DFT results

At the r2SCAN meta-GGA level, a neutral V_Al center in cubic CaMgAl₄ (No. 216) (supercell size: 48 atoms, reference: pure elements) (remark: doubtful) shows an E_form of 0.8 eV.
According to r2SCAN meta-GGA, a neutral Auᵢ center in orthorhombic CaPd₃Au (No. 74) (supercell size: 30 atoms, reference: pure elements) (remark: doubtful: the cell, or its vacuum, may be too small for this result) has an E_form of 0.6 eV.
At the HSE06 hybrid DFT level, a neutral Rh vacancy in Zr6RhSn (Pm-3) (32-atom cell, from the pure elements) (remark: doubtful: it includes the strain energy of another functional's geometry) shows an E_form of 4.1 eV.
At the HSE06 hybrid DFT level, a neutral V_Pd center (site 3 of 3) in orthorhombic Pd₅Cu₃ (No. 65) (32-site supercell, μ_Pd at the Pd-rich limit) (remark: doubtful: it includes the strain energy of another functional's geometry) shows an E_form of 1.2 eV.